Crystal & Symmetry & System & Method & Result & observed \\
\hline
rock salt silicon carbide & - & - & WC & bulk elastic modulus 244 GPa & SiC (3C, F-43m): bulk modulus = 227 GPa (Raman) \\
GeO8Si2Zr & P3m1 & - & DFT-PBEsol & electron effective mass m* 0.72 m0 & - \\
BVO4 & I-4 & +1.6% uniaxial strain along [110], other dimensions held & DFT (r2SCAN) & electron effective mass m* 2.64 m0 & - \\
CuGeS5Sb2 & P3m1 & (0001)-plane biaxial strain: +1% & rev-vdW-DF2 & volume per atom 20.9 Å3/atom & - \\